With r²SCAN, we obtain for an aluminum dopant on a gallium site (AlGa) in hexagonal GaO3Y (P6_3cm) (1-in-6 replacement) a unit-cell parameter a of 6.035 Å, a unit-cell parameter c of 11.59 Å, an average bond length at the dopant site (5 nearest neighbors) of 1.902 Å and a per-atom volume change ΔV/V_0 of -0.840 %.
With PBEsol+DMFT, we obtain for alpha-NaO3V (C2/c) a maximum long-time d-shell magnetic moment in the paramagnetic phase of 0.051 μ_B and a maximum instantaneous local moment of a d shell of 1.476 μ_B.
Calculations on CsCdTlCl6 (P312) with PBEsol (remark: doubtful) yield a direction-averaged hole mass m_h (harmonic mean) of 7.315 m_0.
With BLYP, we obtain for C2NbSc(11-20) (P6_3/mmc) (film thickness 8.0 Å) a D(E) averaged from about 0.2 eV below to about 0.2 eV above E_F of 0.513 states/eV per atom.
With r²SCAN, we obtain for BaCuSbSe3(010) (P2_1/m) (film thickness 4.1 Å) a surface formation energy of 0.31 J m-2.
With PBEsol, we obtain for a (110) film of AuAg6Zn2 (about 11 Å thick (on the ordered crystal's own axes), with Pd for the outermost Ag) an average nearest-neighbour interatomic distance of 2.609 Å, a thickness excluding van der Waals radii of 10.36 Å and a substituent–host nearest-neighbor distance in the film of 2.460 Å.
With PET-OMat-S (machine-learned potential), we obtain for GeNiSiZr2 (C2/m) a formation energy per atom of -0.87 eV atom⁻¹.
Calculations on B3Ru2 (P6_3/mmc) with PBEsol yield a D(E) averaged from about 0.4 eV below to about 0.4 eV above E_F of 0.217 states/eV per atom.
Calculations on a chlorine dopant on a sulfur site (ClS) (site 4 of 7) in NbS7SeW3 (Cm) (1-in-14 replacement) with HSE12 yield a D(E) averaged from about 0.4 eV below to about 0.4 eV above E_F of 0.126 states/eV per atom.
Calculations on Hf8C4N3 (C2/m) with r²SCAN yield a unit-cell parameter a of 9.157 Å, a unit-cell edge length b of 9.179 Å and a unit-cell parameter c of 6.480 Å.
Calculations on ordered Sn0.4375Ge0.4375Si0.125 (P3m1) with r²SCAN yield a unit-cell parameter a of 4.265 Å and a unit-cell parameter c of 28.03 Å.
Calculations on a neutral H interstitial in CaCr2Se4 (P2/m) (28-atom cell) with optB88-vdW+U yield a cell spin magnetic moment of 25 μ_B and a highest spin magnetic moment among all atomic sites of 3.594 μ_B.